## HfCp(NH)Cl3 adsorbed on Hf/N-terminated HfN(100)
rev-vdW-DF2 results
Hf-N bond length within the adsorbate: 1.99 Å

## gaseous Y(iPr)Cl2⁺, doublet, cation of: dichloro(isopropyl)yttrium
ωB97X-D3(BJ) results
zero-point energy: 2.525 eV

## Ge(100)-(2×1) with one OH and one H on each dimer, all OH on the same side of the dimer row, after replacing 3.1 OH per nm² by Cl, reaction OH(surface) + 1/2 Cl2(g) → Cl(surface) + 1/2 O2(g) + 1/2 H2(g), surface area of 1.28 nm² per cell
rev-vdW-DF2//r²SCAN+rVV10 results
remark: r2SCAN+rVV10 missed its lab check on metals
mean reaction energy (from zero up to this coverage): 0.96 eV

## unmodified TiN (100) surface, ordered monolayer of the thiol C7H8S (R-SH → RS* + ½ H2, R = benzyl), molecules packed at 3.74 per nm², 1 to a cell
BEEF-vdW on rev-vdW-DF2 geometries results
remark: this kind of calculation missed its lab check; such changes were mostly too negative
change in work function on coating: 1.03 eV

## Nb_3 on clean MgO(100), lowest-energy structure found, unreacted with the surface
r²SCAN+rVV10 results
remark: this method missed its lab check
binding energy per atom against isolated adatoms (positive if bound): 1.83 eV
energy to detach one atom as an isolated adatom: 2.42 eV
energy per atom relative to the bulk metal: 3.27 eV
binding energy per atom against free atoms (positive if bound): 3.49 eV

## interstitial O near the interface of HfO2/SiO2 on Si(001), 1.9 Å into the amorphous HfO2 from interface 2, the first interface of SiO2 with HfO2, bonded to 2 Hf + 1 O at charge 0, bonded to 3 Hf at charge -2
HSE06 hybrid DFT results
remark: one site in one model
net spin moment (charge state -2): 0.00 μB
length of the O atom's shortest bond, to Hf (charge state -2): 2.056 Å
intrinsic atomic orbital (IAO) charge of the O atom (charge state -2): -0.79 e

## the aqueous oxidation of the Si-As bond of SiH2(OH)-AsH2 (a cluster model of arsenic-doped silicon) by H2O2 with HF, 3 further explicit waters, etchant at 1 mol/L, its parts already together, multistep oxidation
ωB97M-V/SMD//B3LYP-D4 results
remark: this method missed its lab check
Gibbs energy barrier at 25 °C (largest rise from the reactants or any minimum reached first): 86.1 kJ/mol
log10 of the Eyring rate per bond in s⁻¹ (25 °C, 1 mol/L of preassociated etchant): -2.3

## the reaction HfF2* + H* → HfF* + HF* on Si-terminated HfSi(210) (axes b < c < a)
optB88-vdW//rev-vdW-DF2 results
remark: the same calculation in rev-vdW-DF2 missed its lab check
activation barrier from the separately adsorbed reactants: 2.67 eV

## the reaction Al(N(CH3)2)Br2* → Al(N(CH3)2)Br* + Br* on Al-terminated D023-ZrAl3(110)
harmonic transition-state theory on r²SCAN+rVV10//rev-vdW-DF2 results
remark: the same calculation in rev-vdW-DF2 missed its lab check on barriers
log10 of the forward rate constant in s⁻¹ (200 °C): 11.6
log10 of the forward rate constant in s⁻¹ (300 °C): 11.7
log10 of the forward rate constant in s⁻¹ (400 °C): 11.9
log10 of the backward rate constant in s⁻¹ (300 °C, per site at unit coverages): 10.7
log10 of the reaction probability per collision from the gas (300 °C): 0.0

## (010) β-Ga₂O₃ hydroxylated to 5.8 bridging and 5.8 terminal OH/nm², Ta atom (in C8H24N4Ta; bonded to 4 N, and to O of the surface) of the adsorbed product of the step O-H* + Ta(NMe2)5 → O-Ta(NMe2)4* + HNMe2, at a coverage of 0.73/nm²
PBEsol ΔSCF on r²SCAN+rVV10 geometries results
remark: not checked against measurements; the product may have lower forms; less sure for a transition metal in a compound
core-level Ta 4f7/2 binding-energy shift (relative to Ta bonded to 5 N in gaseous Ta(NMe2)5): -0.23 eV

## cubic AlSb [F4̄3m, No. 216], Sb primary knock-on atom (PKA), struck atom bonded to 4 Al, 14.3 eV transferred, single event, 144 atoms per cell, 0 K, initial momentum along [0.32 -0.48 1], 26° off the direction to a bonded atom, Al lying 2.4 Å downrange at a lateral offset of 1.2 Å
r2SCAN meta-GGA results
remark: not checked against measurements
energy stored in the relaxed damage: 4.64 eV

## gaseous IrH(C2H4)(CH3O)(acac), acac: acetylacetonate
ωB97X-D3(BJ) results
dipole moment: 3.76 D

## CH₃CH(CH₃)NCHCH₃ adsorbed on the Al/Cu-terminated (001) surface of η2-CuAl, indexed with b < c < a
rev-vdW-DF2 results
remark: this method missed its lab check on binding energies
harmonic free energy of adsorption at 10 Pa (200 °C): -0.28 eV
harmonic free energy of adsorption at 10 Pa (300 °C): 0.01 eV
harmonic free energy of adsorption at 10 Pa (400 °C): 0.31 eV

## one Ne atom on free-standing monolayer h-BN with a four-atom hole (one N and its three neighbours) whose 6 rim atoms each carry one H, at the transition state for passing through
r²SCAN+rVV10 results
widening of the opening (mean in-plane move of the nearest N atoms away from the guest): 0.03 Å

## sapphire (Al₂O₃), Pt atom occupying an Al lattice site (Pt_Al), total magnetic moment 2 μB for q = -1 and 1 μB for q = -2
DD-r²SCAN results
remark: one charge is never the lowest (negative U); from an extrapolated curve; such barriers missed their lab check, and real ones can be far lower
classical capture barrier from the configuration-coordinate curves (electron capture at charge -1): 0.23 eV

## fcc Ir(111)/TaN(111)/fcc Ir(111) junction with 7 atomic layers of N-terminated rock-salt TaN, layers given from bottom to top, coincidence supercell of 4:3:4 surface cells, strain ≤ 0.7%, close-packed directions rotated by 30° then 30° from one crystal to the next, both leads in the same orientation
r2SCAN meta-GGA results
remark: this method missed its lab check; an idealized interface; a layer is distorted or partly rebuilt; counted to the lower form of the bare face
work of adhesion (between the lower Ir and the TaN): 2.36 J/m²
work of adhesion (between the TaN and the upper Ir): 2.36 J/m²